Simulation summary

When CB electrons in B1 neodymium antimonide is calculated with r2SCAN with spin–orbit coupling (remark: The undoped crystal's own electrons and holes change the coefficient by 10 μV/K or more up to 10²⁰ per cm³ at 300 K, up to 10²¹ at 600 K and up to 10²¹ at 900 K, and the second set's often at heavier doping and lower temperature too. Those values hang on the overlap, and on giving electrons and holes the same relaxation time. r2SCAN can close a real gap. In the DFT code and without spin-orbit coupling, HSE06 gives these bands no gap), the 600 K Seebeck coefficient when doped to 1e+18 carriers per cubic centimeter is -15 μV/K, the 600 K Seebeck coefficient when doped to 1e+19 carriers per cubic centimeter is -16 μV/K, the 600 K Seebeck coefficient when doped to 1e+20 carriers per cubic centimeter is -17 μV/K and the 600 K Seebeck coefficient when doped to 1e+21 carriers per cubic centimeter is -22 μV/K. We ran r2SCAN with spin–orbit coupling on holes in AgAlS2 (space group P3m1) and found that its 600 K Seebeck coefficient when doped to 1e+18 carriers per cubic centimeter is 758 μV/K, its 600 K Seebeck coefficient when doped to 1e+19 carriers per cubic centimeter is 560 μV/K, its 600 K Seebeck coefficient when doped to 1e+20 carriers per cubic centimeter is 363 μV/K and its 600 K Seebeck coefficient when doped to 1e+21 carriers per cubic centimeter is 180 μV/K. When electrons in AgSnVO5 (space group C2/c) is calculated with HSE06 with spin–orbit coupling, the 600 K Seebeck coefficient when doped to 1e+18 carriers per cubic centimeter is -607 μV/K, the 600 K Seebeck coefficient when doped to 1e+19 carriers per cubic centimeter is -409 μV/K, the 600 K Seebeck coefficient when doped to 1e+20 carriers per cubic centimeter is -218 μV/K and the 600 K Seebeck coefficient when doped to 1e+21 carriers per cubic centimeter is -71 μV/K. We ran r2SCAN with spin–orbit coupling on electrons in Sr4Hf3O10 (space group I4/mmm) and found that its 600 K Seebeck coefficient when doped to 1e+18 carriers per cubic centimeter is -542 μV/K, its 600 K Seebeck coefficient when doped to 1e+19 carriers per cubic centimeter is -345 μV/K, its 600 K Seebeck coefficient when doped to 1e+20 carriers per cubic centimeter is -161 μV/K and its 600 K Seebeck coefficient when doped to 1e+21 carriers per cubic centimeter is -61 μV/K. When CB electrons in ZrSc3Ag3S8 (space group R-3m, No. 166) is calculated with HSE06 with spin–orbit coupling, the 600 K Seebeck coefficient when doped to 1e+18 carriers per cubic centimeter is -729 μV/K, the 600 K Seebeck coefficient when doped to 1e+19 carriers per cubic centimeter is -531 μV/K, the 600 K Seebeck coefficient when doped to 1e+20 carriers per cubic centimeter is -338 μV/K and the 600 K Seebeck coefficient when doped to 1e+21 carriers per cubic centimeter is -166 μV/K. When holes in HfZrSeS5 (space group Pm) is calculated with r2SCAN with spin–orbit coupling (remark: The undoped crystal's own electrons and holes change the coefficient by 10 μV/K or more up to 10¹⁸ per cm³ at 900 K, and the second set's often at heavier doping and lower temperature too. Those values hang on the gap, and on giving electrons and holes the same relaxation time. r2SCAN usually makes a gap too narrow. HSE06 gives these bands a gap of 1.76 eV), the 600 K Seebeck coefficient when doped to 1e+18 carriers per cubic centimeter is 668 μV/K, the 600 K Seebeck coefficient when doped to 1e+19 carriers per cubic centimeter is 470 μV/K, the 600 K Seebeck coefficient when doped to 1e+20 carriers per cubic centimeter is 274 μV/K and the 600 K Seebeck coefficient when doped to 1e+21 carriers per cubic centimeter is 95 μV/K. We ran HSE06 with spin–orbit coupling on CB electrons in sodium lutetium sulfide (space group R-3m, No. 166) and found that its 600 K Seebeck coefficient when doped to 1e+18 carriers per cubic centimeter is -619 μV/K, its 600 K Seebeck coefficient when doped to 1e+19 carriers per cubic centimeter is -422 μV/K, its 600 K Seebeck coefficient when doped to 1e+20 carriers per cubic centimeter is -230 μV/K and its 600 K Seebeck coefficient when doped to 1e+21 carriers per cubic centimeter is -79 μV/K. We ran r2SCAN with spin–orbit coupling on hole-type charge carriers in InBa2SbS5 (space group Cmc2_1, No. 36) and found that its 600 K Seebeck coefficient when doped to 1e+18 carriers per cubic centimeter is 643 μV/K, its 600 K Seebeck coefficient when doped to 1e+19 carriers per cubic centimeter is 445 μV/K, its 600 K Seebeck coefficient when doped to 1e+20 carriers per cubic centimeter is 251 μV/K and its 600 K Seebeck coefficient when doped to 1e+21 carriers per cubic centimeter is 73 μV/K. We ran HSE06 with spin–orbit coupling on electrons in Ga2S3 (space group R-3m) and found that its 600 K Seebeck coefficient when doped to 1e+18 carriers per cubic centimeter is -526 μV/K, its 600 K Seebeck coefficient when doped to 1e+19 carriers per cubic centimeter is -330 μV/K, its 600 K Seebeck coefficient when doped to 1e+20 carriers per cubic centimeter is -152 μV/K and its 600 K Seebeck coefficient when doped to 1e+21 carriers per cubic centimeter is -50 μV/K. We ran r2SCAN with spin–orbit coupling on hole-type charge carriers in Ca3P3N7 (space group P2/c, No. 13) and found that its 600 K Seebeck coefficient when doped to 1e+18 carriers per cubic centimeter is 723 μV/K, its 600 K Seebeck coefficient when doped to 1e+19 carriers per cubic centimeter is 525 μV/K, its 600 K Seebeck coefficient when doped to 1e+20 carriers per cubic centimeter is 327 μV/K and its 600 K Seebeck coefficient when doped to 1e+21 carriers per cubic centimeter is 134 μV/K. When holes in Sr2Bi2O5 (space group P21/m) is calculated with HSE06 with spin–orbit coupling, the 600 K Seebeck coefficient when doped to 1e+18 carriers per cubic centimeter is 703 μV/K, the 600 K Seebeck coefficient when doped to 1e+19 carriers per cubic centimeter is 505 μV/K, the 600 K Seebeck coefficient when doped to 1e+20 carriers per cubic centimeter is 309 μV/K and the 600 K Seebeck coefficient when doped to 1e+21 carriers per cubic centimeter is 134 μV/K. We ran HSE06 with spin–orbit coupling on CB electrons in PtK2 (space group Fm-3m, No. 225) and found that its 600 K Seebeck coefficient when doped to 1e+18 carriers per cubic centimeter is -612 μV/K, its 600 K Seebeck coefficient when doped to 1e+19 carriers per cubic centimeter is -414 μV/K, its 600 K Seebeck coefficient when doped to 1e+20 carriers per cubic centimeter is -223 μV/K and its 600 K Seebeck coefficient when doped to 1e+21 carriers per cubic centimeter is -83 μV/K. When hole-type charge carriers in rock-salt barium oxide is calculated with HSE06 with spin–orbit coupling, the 600 K Seebeck coefficient when doped to 1e+18 carriers per cubic centimeter is 759 μV/K, the 600 K Seebeck coefficient when doped to 1e+19 carriers per cubic centimeter is 561 μV/K, the 600 K Seebeck coefficient when doped to 1e+20 carriers per cubic centimeter is 365 μV/K and the 600 K Seebeck coefficient when doped to 1e+21 carriers per cubic centimeter is 186 μV/K. We ran HSE06 with spin–orbit coupling on CB electrons in orthorhombic calcium zirconate (space group Pnma, No. 62) and found that its 600 K Seebeck coefficient when doped to 1e+18 carriers per cubic centimeter is -626 μV/K, its 600 K Seebeck coefficient when doped to 1e+19 carriers per cubic centimeter is -430 μV/K, its 600 K Seebeck coefficient when doped to 1e+20 carriers per cubic centimeter is -253 μV/K and its 600 K Seebeck coefficient when doped to 1e+21 carriers per cubic centimeter is -137 μV/K. When hole-type charge carriers in dibarium trisilicate (space group P2_1/c, No. 14) is calculated with HSE06 with spin–orbit coupling (remark: The holes are so heavy that they may hop rather than move in bands, which the calculation assumes), the 600 K Seebeck coefficient when doped to 1e+18 carriers per cubic centimeter is 790 μV/K, the 600 K Seebeck coefficient when doped to 1e+19 carriers per cubic centimeter is 592 μV/K, the 600 K Seebeck coefficient when doped to 1e+20 carriers per cubic centimeter is 393 μV/K and the 600 K Seebeck coefficient when doped to 1e+21 carriers per cubic centimeter is 198 μV/K. We ran r2SCAN with spin–orbit coupling on hole-type charge carriers in fluorite-type barium chloride and found that its 600 K Seebeck coefficient when doped to 1e+18 carriers per cubic centimeter is 842 μV/K, its 600 K Seebeck coefficient when doped to 1e+19 carriers per cubic centimeter is 643 μV/K, its 600 K Seebeck coefficient when doped to 1e+20 carriers per cubic centimeter is 446 μV/K and its 600 K Seebeck coefficient when doped to 1e+21 carriers per cubic centimeter is 254 μV/K. When hole-type charge carriers in RbCdCO3F (space group P-6m2, No. 187) is calculated with r2SCAN with spin–orbit coupling (remark: The holes are so heavy that they may hop rather than move in bands, which the calculation assumes), the 600 K Seebeck coefficient when doped to 1e+18 carriers per cubic centimeter is 860 μV/K, the 600 K Seebeck coefficient when doped to 1e+19 carriers per cubic centimeter is 661 μV/K, the 600 K Seebeck coefficient when doped to 1e+20 carriers per cubic centimeter is 463 μV/K and the 600 K Seebeck coefficient when doped to 1e+21 carriers per cubic centimeter is 267 μV/K. When hole-type charge carriers in indium monotelluride (space group R-3m, No. 166) is calculated with HSE06 with spin–orbit coupling, the 600 K Seebeck coefficient when doped to 1e+18 carriers per cubic centimeter is 450 μV/K, the 600 K Seebeck coefficient when doped to 1e+19 carriers per cubic centimeter is 258 μV/K and the 600 K Seebeck coefficient when doped to 1e+20 carriers per cubic centimeter is 102 μV/K. We ran HSE06 with spin–orbit coupling on CB electrons in palladium selenate (space group C2/c, No. 15) and found that its 600 K Seebeck coefficient when doped to 1e+18 carriers per cubic centimeter is -814 μV/K, its 600 K Seebeck coefficient when doped to 1e+19 carriers per cubic centimeter is -616 μV/K, its 600 K Seebeck coefficient when doped to 1e+20 carriers per cubic centimeter is -418 μV/K and its 600 K Seebeck coefficient when doped to 1e+21 carriers per cubic centimeter is -220 μV/K. When CB electrons in copper(I) oxide (space group P2_1/m, No. 11) is calculated with r2SCAN with spin–orbit coupling (remark: The undoped crystal's own electrons and holes change the coefficient by 10 μV/K or more up to 10¹⁹ per cm³ at 300 K, up to 10¹⁹ at 600 K and up to 10²⁰ at 900 K, and the second set's often at heavier doping and lower temperature too. Those values, of which some even have their sign reversed, hang on the overlap, and on giving electrons and holes the same relaxation time. r2SCAN can close a real gap. HSE06 gives these bands a gap of 0.35 eV), the 600 K Seebeck coefficient when doped to 1e+18 carriers per cubic centimeter is -7 μV/K, the 600 K Seebeck coefficient when doped to 1e+19 carriers per cubic centimeter is -10 μV/K, the 600 K Seebeck coefficient when doped to 1e+20 carriers per cubic centimeter is -33 μV/K and the 600 K Seebeck coefficient when doped to 1e+21 carriers per cubic centimeter is -59 μV/K. We ran HSE06 with spin–orbit coupling on hole-type charge carriers in SnPtO4 (space group I4_1md, No. 109) and found that its 600 K Seebeck coefficient when doped to 1e+18 carriers per cubic centimeter is 792 μV/K, its 600 K Seebeck coefficient when doped to 1e+19 carriers per cubic centimeter is 594 μV/K, its 600 K Seebeck coefficient when doped to 1e+20 carriers per cubic centimeter is 396 μV/K and its 600 K Seebeck coefficient when doped to 1e+21 carriers per cubic centimeter is 200 μV/K. When hole-type charge carriers in ZrCuCsSe3 (space group Cmcm, No. 63) is calculated with r2SCAN with spin–orbit coupling (remark: The undoped crystal's own electrons and holes change the coefficient by 10 μV/K or more up to 10¹⁹ per cm³ at 600 K and up to 10¹⁹ at 900 K, and the second set's often at heavier doping and lower temperature too. Those values hang on the gap, and on giving electrons and holes the same relaxation time. r2SCAN usually makes a gap too narrow. HSE06 gives these bands a gap of 0.95 eV), the 600 K Seebeck coefficient when doped to 1e+18 carriers per cubic centimeter is 223 μV/K, the 600 K Seebeck coefficient when doped to 1e+19 carriers per cubic centimeter is 339 μV/K, the 600 K Seebeck coefficient when doped to 1e+20 carriers per cubic centimeter is 161 μV/K and the 600 K Seebeck coefficient when doped to 1e+21 carriers per cubic centimeter is 45 μV/K. We ran r2SCAN with spin–orbit coupling on CB electrons in TiInCuS4 (space group Imma, No. 74) (remark: The undoped crystal's own electrons and holes change the coefficient by 10 μV/K or more up to 10¹⁹ per cm³ at 300 K, up to 10²⁰ at 600 K and up to 10²⁰ at 900 K, and the second set's often at heavier doping and lower temperature too. Those values, of which some even have their sign reversed, hang on the gap, and on giving electrons and holes the same relaxation time. r2SCAN can close a real gap. HSE06 gives these bands a gap of 0.58 eV) and found that its 600 K Seebeck coefficient when doped to 1e+18 carriers per cubic centimeter is 11 μV/K, its 600 K Seebeck coefficient when doped to 1e+19 carriers per cubic centimeter is -12 μV/K, its 600 K Seebeck coefficient when doped to 1e+20 carriers per cubic centimeter is -125 μV/K and its 600 K Seebeck coefficient when doped to 1e+21 carriers per cubic centimeter is -67 μV/K. We ran HSE06 with spin–orbit coupling on holes in Cs2SnI6 (space group Fm-3m) and found that its 600 K Seebeck coefficient when doped to 1e+18 carriers per cubic centimeter is 610 μV/K, its 600 K Seebeck coefficient when doped to 1e+19 carriers per cubic centimeter is 446 μV/K, its 600 K Seebeck coefficient when doped to 1e+20 carriers per cubic centimeter is 257 μV/K and its 600 K Seebeck coefficient when doped to 1e+21 carriers per cubic centimeter is 112 μV/K. We ran r2SCAN with spin–orbit coupling on hole-type charge carriers in alpha-cristobalite germania and found that its 600 K Seebeck coefficient when doped to 1e+18 carriers per cubic centimeter is 788 μV/K, its 600 K Seebeck coefficient when doped to 1e+19 carriers per cubic centimeter is 590 μV/K, its 600 K Seebeck coefficient when doped to 1e+20 carriers per cubic centimeter is 394 μV/K and its 600 K Seebeck coefficient when doped to 1e+21 carriers per cubic centimeter is 217 μV/K. We ran r2SCAN with spin–orbit coupling on hole-type charge carriers in MoSc6O12 (space group R-3, No. 148) and found that its 600 K Seebeck coefficient when doped to 1e+18 carriers per cubic centimeter is 793 μV/K, its 600 K Seebeck coefficient when doped to 1e+19 carriers per cubic centimeter is 595 μV/K, its 600 K Seebeck coefficient when doped to 1e+20 carriers per cubic centimeter is 397 μV/K and its 600 K Seebeck coefficient when doped to 1e+21 carriers per cubic centimeter is 205 μV/K. When CB electrons in bismuth tungstate (space group Aea2, No. 41) is calculated with r2SCAN with spin–orbit coupling, the 600 K Seebeck coefficient when doped to 1e+18 carriers per cubic centimeter is -631 μV/K, the 600 K Seebeck coefficient when doped to 1e+19 carriers per cubic centimeter is -433 μV/K, the 600 K Seebeck coefficient when doped to 1e+20 carriers per cubic centimeter is -238 μV/K and the 600 K Seebeck coefficient when doped to 1e+21 carriers per cubic centimeter is -69 μV/K. When hole-type charge carriers in AgLa3GeS7 (space group P6_3, No. 173) is calculated with HSE06 with spin–orbit coupling, the 600 K Seebeck coefficient when doped to 1e+18 carriers per cubic centimeter is 672 μV/K, the 600 K Seebeck coefficient when doped to 1e+19 carriers per cubic centimeter is 474 μV/K, the 600 K Seebeck coefficient when doped to 1e+20 carriers per cubic centimeter is 281 μV/K and the 600 K Seebeck coefficient when doped to 1e+21 carriers per cubic centimeter is 107 μV/K. We ran r2SCAN with spin–orbit coupling on CB electrons in trigonal strontium digermanide (remark: The undoped crystal's own electrons and holes change the coefficient by 10 μV/K or more up to 10²¹ per cm³ at 300 K, up to 10²¹ at 600 K and up to 10²¹ at 900 K, and the second set's often at heavier doping and lower temperature too. Those values hang on the overlap, and on giving electrons and holes the same relaxation time. r2SCAN can close a real gap. HSE06 gives these bands no gap) and found that its 600 K Seebeck coefficient when doped to 1e+18 carriers per cubic centimeter is -31 μV/K, its 600 K Seebeck coefficient when doped to 1e+19 carriers per cubic centimeter is -32 μV/K, its 600 K Seebeck coefficient when doped to 1e+20 carriers per cubic centimeter is -39 μV/K and its 600 K Seebeck coefficient when doped to 1e+21 carriers per cubic centimeter is -58 μV/K. When hole-type charge carriers in Th2B2C3 (space group Pnnm, No. 58) is calculated with HSE06 with spin–orbit coupling, the 600 K Seebeck coefficient when doped to 1e+18 carriers per cubic centimeter is -21 μV/K, the 600 K Seebeck coefficient when doped to 1e+19 carriers per cubic centimeter is -21 μV/K, the 600 K Seebeck coefficient when doped to 1e+20 carriers per cubic centimeter is -21 μV/K and the 600 K Seebeck coefficient when doped to 1e+21 carriers per cubic centimeter is -15 μV/K. When hole-type charge carriers in BiCa3As (space group Pmmn, No. 59) is calculated with r2SCAN with spin–orbit coupling (remark: The undoped crystal's own electrons and holes change the coefficient by 10 μV/K or more up to 10¹⁹ per cm³ at 900 K, and the second set's often at heavier doping and lower temperature too. Those values, of which some even have their sign reversed, hang on the gap, and on giving electrons and holes the same relaxation time. r2SCAN usually makes a gap too narrow. HSE06 gives these bands a gap of 0.90 eV), the 600 K Seebeck coefficient when doped to 1e+18 carriers per cubic centimeter is 569 μV/K, the 600 K Seebeck coefficient when doped to 1e+19 carriers per cubic centimeter is 381 μV/K, the 600 K Seebeck coefficient when doped to 1e+20 carriers per cubic centimeter is 190 μV/K and the 600 K Seebeck coefficient when doped to 1e+21 carriers per cubic centimeter is 73 μV/K. When electrons in Sr3LaP3 (space group P213) is calculated with HSE06 with spin–orbit coupling, the 600 K Seebeck coefficient when doped to 1e+18 carriers per cubic centimeter is -711 μV/K, the 600 K Seebeck coefficient when doped to 1e+19 carriers per cubic centimeter is -513 μV/K, the 600 K Seebeck coefficient when doped to 1e+20 carriers per cubic centimeter is -319 μV/K and the 600 K Seebeck coefficient when doped to 1e+21 carriers per cubic centimeter is -147 μV/K.